Calculated properties

At the r2SCAN+SOC level, a neutral Hf interstitial in HfTiMo2N2 in Pm (24-atom cell) (remark: doubtful: the average over energy may be far from the value at the Fermi level itself, and can even change the other way) shows a density of states within about 0.4 eV of the Fermi energy of 0.462 states/eV per atom.
At the DFT-HSE06 level, the point defect Ir(Sn) in rock-salt tin telluride (1 in every 16 substituted) (remark: doubtful: a hybrid seldom loses a moment, so this one has probably kept a false state from its start) shows a calculated occupied-unoccupied gap of 0.000 eV, a net spin magnetic moment per cell of 0.000 Bohr magnetons and a largest atomic spin magnetic moment of 0.000 Bohr magnetons.
According to PET-OMat-S (machine-learned potential), the neutral point defect Sn(Ge) (site 4 of 5) in orthorhombic SnGe7Se7Te in Pmm2 (32-atom cell, chemical potentials of the pure elements) has an E_form of -0.20 eV.
According to PET-OMAD-S (machine-learned potential), monoclinic Sr2Hg4In2BiSb in Cm has a volume of 27.8 Å³/atom.
According to DFT-HSE06, tetragonal Fr2SnI4(100) surface in I4/mmm (6.1 Å thin film) has a surface energy of 0.05 J/m².
According to DFT-HSE06, tetragonal Fe5Co3PdNi(110) surface in P4mm (7.6 Å thin film) (remark: doubtful: it includes the strain energy of another functional's geometry) has a surface energy of 2.13 J/m².
According to r2SCAN+SOC, a neutral Bi vacancy in Zr10Ga3Bi3 in P-62m (32-atom cell) has a density of states within about 0.4 eV of the Fermi energy of 0.720 states/eV per atom.
According to DD-RSH-CAM, ullmannite-type IrSbSe has a calculated max. energy gap near E_F of 1.782 eV and a calculated occupied-unoccupied gap of 1.782 eV.
At the DFT-r2SCAN level, hexagonal TaSn2(11-20) surface in P6222 (6.2 Å thin film) shows a surface energy of 1.19 J/m².
According to DFT-r2SCAN, orthorhombic BiInS3(001) surface in Pnma (13.0 Å thin film) has a surface energy of 0.13 J/m².
At the DFT-HSE06 level, neutral antisite K on the Rb sublattice (next to 4 Bi, 1 Cs, 3 K and 3 Rb) in trigonal CsRb3K2Bi2 in P3m1, no. 156 (32 atoms per supercell) shows a mean outward NN displacement Δr around the defect of -0.025 angstrom and a maximum atomic displacement in the host lattice of 0.076 angstrom.
At the DFT-PBEsol level, monoclinic Pd8AuIn2 in C2/m shows an E_form of -0.32 eV per atom.
According to DFT-r2SCAN, the point defect Bi(Te) in tetragonal RbK2TeH in P4/mmm (1 in every 8 substituted) has a cell length a of 5.418 angstrom, a lattice parameter c of 5.544 angstrom, an average bond length at the dopant site (12 nearest neighbors) of 3.908 angstrom and a ΔV_atom/V_atom of 1.167 %.
At the DFT (LDA) level, the point defect Si(Al) (site 1 of 2) in trigonal Ga3Al2BAs6 in P3m1 (1 in every 6 substituted) (remark: doubtful: it includes the strain energy of another functional's geometry) shows a substitution energy E_sub of 1.54 eV.
According to DFT-r2SCAN, Se substituting for S (next to 6 Hf) in HfZrCS in P-6m2 (1 in 8) has a cell length a of 3.411 angstrom, a lattice parameter c of 12.16 angstrom, an average bond length at the dopant site (6 nearest neighbors) of 2.716 angstrom and a ΔV_atom/V_atom of 0.851 %.
According to DFT-PBEsol, the point defect Ag(Cu) in 3R delafossite YCuO2 (1 in every 7 substituted) has a substitution energy E_sub of 0.48 eV.
At the PET-OMAD-S (machine-learned potential) level, a neutral Se vacancy (next to 2 Cd, 2 Pb and 2 Sn) in Pb3CdSn2Se6 in P1 (24-atom cell, from the pure elements) shows an E_form of 1.98 eV.
According to r2SCAN+D3(BJ)-ATM, keithconnite (Pd20Te7) has a density of states within about 0.4 eV of the Fermi energy of 0.427 states/eV per atom.
According to TM, a neutral Al vacancy (site 1 of 2) in Al3B2As5 in I-4m2 (50-atom cell) has a calculated occupied-unoccupied gap of 0.000 eV.
According to SevenNet-l3i5 (machine-learned potential), monoclinic Ba7Sb4O in C2/m has an E_form of -1.26 eV per atom.
According to WC, a neutral Rh interstitial in La2Rh4AuAs3 in P-4m2 (30-atom cell, from the pure elements) (remark: doubtful: it includes the strain energy of another functional's geometry) has an E_form of 1.95 eV.
At the DFT-PBEsol level, the neutral point defect V(O) (site 2 of 3) in orthorhombic NbTi3O8 in Immm (36-atom simulation cell) shows a density of states within about 0.4 eV of the Fermi energy of 0.527 states/eV per atom.
According to PET-MAD-S 1.6 (machine-learned potential), a neutral Nb-on-Sn antisite (next to 1 Hf, 4 Nb and 4 Zr) in HfZrNb2Sn2 in I4mm (30-atom cell, from the pure elements) has an E_form of 2.80 eV.
According to DFT-r2SCAN, Pd substituting for Hf in cubic Hf3N4 in I-43d (4.17% Pd) has a calculated max. energy gap near E_F of 0.813 eV and a calculated occupied-unoccupied gap of 0.000 eV. Experimentally, undoped Hf3N4 (cubic (c-Hf3N4), I-43d) has a band gap of 1.8 eV.
At the DFT-HSE06 level, trigonal ThPbI6 in P-31c shows a calculated max. energy gap near E_F of 3.029 eV and a calculated occupied-unoccupied gap of 3.029 eV.
According to DFT-PBEsol, orthorhombic Ti3Pd4Al in Pmma has a density of states within about 0.4 eV of the Fermi energy of 0.994 states/eV per atom, a spin polarization around the Fermi energy of 2.77 % and a largest atomic spin magnetic moment of 0.354 Bohr magnetons.
According to DFT-HSE06, orthorhombic CdZn2Te3(100) surface in Cmc21 (6.6 Å thin film) has a mean nearest-neighbour (NN) spacing of 2.630 angstrom, a film thickness (nucleus to nucleus) of 4.931 angstrom and a shortest interatomic distance of 2.578 angstrom.
At the r2SCAN+D3(BJ) level, Nb2W2S7Se in P1 shows a cell length a of 3.271 angstrom, a unit-cell edge length b of 5.673 angstrom and a lattice parameter c of 12.74 angstrom.
According to DFT-PBEsol, tetragonal Ti4CoSn in P4/mcc has a density of states within about 0.4 eV of the Fermi energy of 1.303 states/eV per atom.
At the DFT-PBEsol level, the neutral point defect V(Zn) (site 3 of 6) in rhombohedral CdZn6Se7 in R3m (42-atom cell, chemical potentials of the pure elements) shows an E_form of 3.08 eV.
According to optB88-vdW, Ag substituting for Zn (site 1 of 2) in Sr2Zn2As3 in C2/m (1 in 12) (remark: doubtful: it includes the strain energy of another functional's geometry) has a substitution energy E_sub of 0.61 eV.
According to vdW-DF-C09, the point defect C(N) (next to 6 Sc) in rhombohedral Sc2In2GaN5 in R3m (20% C doping) has a calculated occupied-unoccupied gap of 0.000 eV.